Simulation summary

optB88-vdW//rev-vdW-DF2 gives Si2Cl6* → 2 SiCl3* on Si-terminated C54 TiSi2(111) with 1.7 C6H6/nm² preadsorbed (surface cell area 1.82 nm²) (remark: the same calculation in rev-vdW-DF2 missed its lab check on clean surfaces' barriers; only an estimate, as no saddle converged) a forward activation barrier from the adsorbed reactant of 0.58 eV and an apparent activation energy relative to the gas-phase reactant of -0.41 eV. rev-vdW-DF2 predicts that adsorbed MoBr4 reacting with adsorbed H to give adsorbed MoBr3 plus adsorbed HBr on the Si-terminated (110) surface of Mo3Si precovered with 14.8 H per nm² (surface cell area 1.35 nm²) (remark: the barrier may be too high, as the path starts above the reactants' lowest state; the layer rearranges into a higher form than its reference, and a lower one may exist) has a Mo-Br bond length in the transition state (breaking bond) of 4.00 angstrom, a Br···H distance in the TS geometry (bond making) of 1.87 angstrom, a rigid-slab imaginary frequency at the first-order saddle point, given as a positive number of 648 1/cm, a net atomic Bader charges summed over the adsorbate in the transition state of -1.01 e and a ZPVE correction to the forward barrier height of -0.11 eV.